DFT results

cubic C (space group #227), nearest-neighbor Be<sub>C</sub>–Sn<sub>C</sub> pair, in its lowest form at each charge | HSE06 hybrid DFT | change in charged-state formation energy at E<sub>F</sub> = VBM, q = -1, hydrostatic ΔV/V = -1.5%: 792 meV | change in charged-state formation energy at E<sub>F</sub> = VBM, q = -1, hydrostatic ΔV/V = +1.5%: -778 meV | strain-induced change in formation energy of the defect in charge state -1 with the Fermi level at the valence band maximum, most favourable orientation, (001) biaxial strain of -2%: 1698 meV | strain-induced change in formation energy of the defect in charge state -1 with the Fermi level at the valence band maximum, most favourable orientation, (001) biaxial strain of +2%: -2089 meV | change in defect formation energy at -1% strain under uniaxial stress along [110] for charge state -1, most favorable orientation, Fermi level at the VBM: 331 meV | change in defect formation energy at +1% strain under uniaxial stress along [110] for charge state -1, most favorable orientation, Fermi level at the VBM: -586 meV
SiO<sub>2</sub>(101) surface in the α-cristobalite phase with a silanol number of 4.9 OH/nm² (single silanols), etch step (*O)SiF3 + HF(g) + NH3(g) → *OH + NH3(g) + SiF4(g) (HF breaking the last Si-O back bond, with NH3 as the proton's relay), 1.63 nm² cell | r²SCAN+rVV10 (remark: a proton is already shared or passed in the adsorbed state) | zero-point correction ΔE<sub>ZPE</sub> to the adsorption energy of the co-adsorbed reactant pair: 0.27 eV
SiH<sub>2</sub>I<sub>2</sub>* dissociation to SiH<sub>2</sub>I* + I* on the (111) face of Si-terminated NiSi<sub>2</sub> carrying 1.7 PF<sub>3</sub> per nm², 1.15 nm² cell | harmonic transition-state theory on optB88-vdW//rev-vdW-DF2 (remark: the same calculation in rev-vdW-DF2 missed its lab check on clean surfaces' barriers; an adsorbed state may be short-lived; only an estimate, as no saddle converged) | log10 k<sub>fwd</sub> (s⁻¹) at 200 °C: 11.3 | log10 k<sub>fwd</sub> (s⁻¹) at 300 °C: 11.6 | log10 k<sub>fwd</sub> (s⁻¹) at 400 °C: 11.7 | log10 of the backward rate constant in site⁻¹ s⁻¹ at 300 °C and unit coverages: 0.5
Al vacancy near the interface of Al<sub>0.5</sub>Ga<sub>0.5</sub>N strained in-plane to the GaN(0001) lattice, 6.0 Å into the Al0.5Ga0.5N from interface 2, the N face, (000-1), of GaN against Al0.5Ga0.5N, at a site bonded to 4 N | HISS (remark: one site in one model; shallow levels aren't counted; the defect moves or rebonds away from this site; a broken-symmetry spin state) | equilibrium charge state with E<sub>F</sub> = E<sub>VBM</sub> of GaN: 4 e | stable defect charge state at E<sub>F</sub> = E<sub>C</sub> of GaN: -3 e